CCSD(T)//ωB97X-D3(BJ) gives the Cl⁻ + CuH⁺ ion-pair channel of gas-phase CuHCl under electron impact (remark: not checked against measurements) a thermochemical threshold energy at 0 K of 8.34 eV.

PBE0-D3(BJ)//ωB97X-D3(BJ) predicts that the gas-phase dissociative ionization e⁻ + SiMe2(SiMe3) → SiMe(SiMe3)⁺ + CH3 + 2 e⁻ (remark: not checked against measurements) has a thermochemical threshold energy at 0 K of 9.89 eV.

PBE0-D3(BJ)//ωB97X-D3(BJ) predicts that electron-impact cracking of NbF5(C2H4) gas to NbF4(C2H4)⁺ + F + 2e⁻ (remark: not checked against measurements) has a thermochemical threshold energy at 0 K of 12.67 eV.

B2GP-PLYP-D3(BJ)//ωB97X-D3(BJ) predicts that the gas-phase dissociative electron attachment e⁻ + SO2Cl2 → SOCl2 + O⁻ (remark: not checked against measurements) has a thermochemical threshold energy at 0 K of 2.52 eV.

ωB97M-V//ωB97X-D3(BJ) predicts that the gas-phase ion-pair formation e⁻ + RuCpCl(CO)2 → RuCp(CO)2⁺ + Cl⁻ + e⁻ (remark: not checked against measurements) has a thermochemical threshold energy at 0 K of 6.57 eV.

CCSD(T)//ωB97X-D3(BJ) predicts that the gas-phase ion-pair formation e⁻ + CCl2 → CCl⁺ + Cl⁻ + e⁻ (remark: not checked against measurements) has a thermochemical threshold energy at 0 K of 8.53 eV.

CCSD(T)//ωB97X-D3(BJ) predicts that the gas-phase dissociative electron attachment e⁻ + YCl2(NHMe) → YCl2 + NHMe⁻ (remark: not checked against measurements) has a thermochemical threshold energy at 0 K of 3.63 eV.

ωB97M-V//ωB97X-D3(BJ) predicts that the gas-phase ion-pair formation e⁻ + SbHMe → SbMe⁺ + H⁻ + e⁻ (remark: not checked against measurements) has a thermochemical threshold energy at 0 K of 9.75 eV.

PBE0-D3(BJ)//ωB97X-D3(BJ) predicts that the gas-phase dissociative ionization e⁻ + PEt2 → PEt + C2H5⁺ + 2 e⁻ (remark: not checked against measurements) has a thermochemical threshold energy at 0 K of 10.91 eV.

PBE0-D3(BJ)//ωB97X-D3(BJ) predicts that the gas-phase dissociative electron attachment e⁻ + Ta(SH)3 → Ta(SH)2⁻ + SH (remark: not checked against measurements; a ground state's spin is unsure; the neutral has a lower form) has a thermochemical threshold energy at 0 K of 2.62 eV.

PBE0-D3(BJ)//ωB97X-D3(BJ) gives the gas-phase dissociative ionization e⁻ + BiH3 → BiH2⁺ + H + 2 e⁻ (remark: not checked against measurements) a thermochemical threshold energy at 0 K of 10.67 eV.

CCSD(T)//ωB97X-D3(BJ) predicts that F⁻ production by DEA to gas-phase MoFCl3 with MoCl3 as the neutral fragment (remark: not checked against measurements) has a thermochemical threshold energy at 0 K of 1.24 eV.

r2SCAN-D4//ωB97X-D3(BJ) predicts that the gas-phase dissociative ionization e⁻ + SnH2(NMe3) → SnH2 + NMe3⁺ + 2 e⁻ (remark: not checked against measurements) has a thermochemical threshold energy at 0 K of 8.55 eV.

PBE0-D3(BJ)//ωB97X-D3(BJ) predicts that the gas-phase dissociative electron attachment e⁻ + Sb(NMe2) → Sb + NMe2⁻ (remark: not checked against measurements; a ground state's spin is unsure) has a thermochemical threshold energy at 0 K of 1.46 eV.

B2GP-PLYP-D3(BJ)//ωB97X-D3(BJ) gives the gas-phase dissociative electron attachment e⁻ + WO2I → WO2 + I⁻ (remark: not checked against measurements) a thermochemical threshold energy at 0 K of 0.71 eV.

B2GP-PLYP-D3(BJ)//ωB97X-D3(BJ) gives the gas-phase ion-pair formation e⁻ + GeCl2(OEt) → GeCl(OEt)⁺ + Cl⁻ + e⁻ (remark: not checked against measurements) a thermochemical threshold energy at 0 K of 7.78 eV.

ωB97M-V//ωB97X-D3(BJ) predicts that the gas-phase dissociative electron attachment e⁻ + InMe2(OAc) → InMe2⁻ + OAc (remark: not checked against measurements) has a thermochemical threshold energy at 0 K of 3.43 eV.

B2GP-PLYP-D3(BJ)//ωB97X-D3(BJ) predicts that the gas-phase dissociative ionization e⁻ + ZnH(SiMe3) → ZnH + SiMe3⁺ + 2 e⁻ (remark: not checked against measurements) has a thermochemical threshold energy at 0 K of 9.02 eV.

ωB97M-V//ωB97X-D3(BJ) gives the gas-phase dissociative ionization e⁻ + TiCl4(NCMe) → TiCl3(NCMe)⁺ + Cl + 2 e⁻ (NCMe: acetonitrile) (remark: not checked against measurements) a thermochemical threshold energy at 0 K of 10.18 eV.

r2SCAN-D4//ωB97X-D3(BJ) gives the gas-phase dissociative electron attachment e⁻ + Ti(OEt) → Ti + OEt⁻ (remark: not checked against measurements; a ground state's spin is unsure) a thermochemical threshold energy at 0 K of 3.01 eV.

ωB97M-V//ωB97X-D3(BJ) predicts that the gas-phase dissociative ionization e⁻ + Ta(NtBu)(NEt2)3 → Ta(NEt2)3⁺ + NtBu + 2 e⁻ (remark: not checked against measurements) has a thermochemical threshold energy at 0 K of 10.92 eV.

ωB97M-V//ωB97X-D3(BJ) predicts that the gas-phase dissociative electron attachment e⁻ + PO2I → POI + O⁻ (remark: not checked against measurements) has a thermochemical threshold energy at 0 K of 3.49 eV.

r2SCAN-D4//ωB97X-D3(BJ) predicts that electron-impact ion-pair formation from gas-phase SiH2(OSiH3) yielding SiH2⁻ and rearranged SiH3O⁺ (remark: not checked against measurements) has a thermochemical threshold energy at 0 K of 9.63 eV.

r2SCAN-D4//ωB97X-D3(BJ) gives the gas-phase ion-pair formation e⁻ + BMe(OH)2 → BMe(OH)⁺ + OH⁻ + e⁻ (remark: not checked against measurements) a thermochemical threshold energy at 0 K of 10.75 eV.